Calculated properties

[DFT-PBEsol] ordered Hf0.5Zr0.5Ge [Pmc21]: Debye temperature ΘD from the average sound velocity = 359.1 K
[DFT-PBEsol] Sc8C2O [C2/m]: Debye temperature ΘD from the average sound velocity = 483.2 K
[DFT (LDA)] Nb2CoIrPb2 [P-4m2]: Debye temperature ΘD from the average sound velocity = 278.8 K
[DFT-r2SCAN] Ba3Be3AsP2H3 [R3]: Debye temperature ΘD from the average sound velocity = 396.7 K